According to r2SCAN+rVV10, S4 Sn1 Zr1 in #164 has a ρ_calc of 4.09 g/cm^3, an energy relative to the most stable decomposition products of 0 meV/atom and an E_coh per atom of 4.78 eV per atom.
At the r²SCAN level, Fe5 Ga6 Pd1 in #71 shows a ρ_calc of 8.40 g/cm^3, an energy relative to the most stable decomposition products of 72 meV/atom, an E_coh per atom of 3.84 eV per atom and a D(EF) of 0.38 per eV per atom.
At the r²SCAN level, Fe9 Ga2 Mg1 in #164 shows a ρ_calc of 7.45 g/cm^3, an energy relative to the most stable decomposition products of 82 meV/atom, an E_coh per atom of 4.12 eV per atom and a D(EF) of 0.45 per eV per atom.
According to r²SCAN, Ba1 K1 Mo1 Nb1 O6 in #98 has a ρ_calc of 5.86 g/cm^3, an energy relative to the most stable decomposition products of 2 meV/atom, an E_coh per atom of 5.92 eV per atom and a D(EF) of 0.11 per eV per atom.
At the r2SCAN+rVV10 level, B1 Bi1 Ni1 in #7 shows a ρ_calc of 9.22 g/cm^3, an energy relative to the most stable decomposition products of 80 meV/atom, an E_coh per atom of 4.68 eV per atom and a D(EF) of 0.32 per eV per atom.
In experiments on PbCu6O8 (Fm-3m), the density is 6.1 g/cm³ (murdochite, calculated from unit cell, X-ray). According to r2SCAN+U, murdochite-type PbCu₆O₈ has a ρ_calc of 5.99 g/cm^3 and an energy relative to the most stable decomposition products of 22 meV/atom.
According to r2SCAN+U, Cu1 F6 K1 Ni1 in #10 has a ρ_calc of 3.94 g/cm^3, an energy relative to the most stable decomposition products of 9 meV/atom and a D(EF) of 0.16 per eV per atom.
Experimentally, GeO2 (P3121) has a density of 4.228 g/cm³ (hexagonal, α-quartz type) and a cohesive energy of 4.9094 eV per atom (hexagonal, 0 K). At the r2SCAN+rVV10 level, alpha-quartz GeO2 in P3121 shows a ρ_calc of 4.39 g/cm^3 and an E_coh per atom of 5.05 eV per atom.